Calculated properties

* amorphous SiO$_2$ with 4.1 OH/nm², band of the antisymmetric C-H stretch of CH3 bonded to N (mixed with the symmetric C-H stretch of CH3 bonded to C; the lower in wavenumber of 2 such; one mode per cell) at the reacting site after the step O-H* + (O)2Hf(NEtMe)2* → (O)3Hf(NEtMe)* + HNEtMe (earlier: Hf(NEtMe)4 binds at O-H and loses NEtMe as HNEtMe, then the grafted group loses NEtMe as HNEtMe to another O-H), supercell cross-section 1.5 nm²: r2SCAN+rVV10 (remark: such values missed their lab check in r2SCAN+rVV10; one small patch, and a learned potential made the glass; the product may have lower forms) harmonic vibrational frequency 3029 cm^-1, Morse estimate of the anharmonic vibrational wave number 2895 cm^-1, vibrational wavenumber in the harmonic approximation with hydrogen exchanged for deuterium 2242 cm^-1
* ferroelectric orthorhombic hafnium oxide, Al-Si pair ($\mathrm{Al_{Hf}}$–$\mathrm{Si_{Hf}}$), charge -1, C1 symmetry, local vibrational mode: the highest of 3, mainly a stretch of O-Si: DFT-r2SCAN (remark: its lab check passed, but had no case like this) harmonic frequency 912 cm^-1, harmonic frequency with the defect's ²⁸Si replaced by ³⁰Si 901 cm^-1, harmonic wavenumber after ¹⁶O → ¹⁸O isotopic substitution of one oxygen atom 1.64 Å from the defect's silicon 900 cm^-1
* amorphous InGaZnO$_4$ with 6.9 OH/nm², band of the symmetric Si-Cl stretch of Cl bonded to Si (the 2nd highest in wavenumber of 3 such; one mode per cell) at the reacting site before the step O-Si(SiCl3)Cl2* + H2O → O-Si(SiCl3)Cl(OH)* + HCl (earlier: Si2Cl6 binds at O-H and loses Cl as HCl; SiCl3 = trichlorosilyl), supercell cross-section 1.2 nm²: r2SCAN+rVV10 (remark: such values missed their lab check in r2SCAN+rVV10; one small patch, and a learned potential made the glass) harmonic vibrational frequency 454 cm^-1, vibrational wavenumber in the harmonic approximation with hydrogen exchanged for deuterium 453 cm^-1
* bare Ru(0001), band of the rock of CH3 bonded to C (mixed with the twist of CH2 bonded to C and Zn; the highest in wavenumber of 4 such; one mode per cell) at the reacting site after the step ZnEt2 → ZnEt* + Et*, 1.0 nm² cell: r2SCAN+rVV10 (remark: such values missed their lab check in r2SCAN+rVV10; the product may have lower forms) harmonic vibrational frequency 1238 cm^-1, vibrational wavenumber in the harmonic approximation with hydrogen exchanged for deuterium 972 cm^-1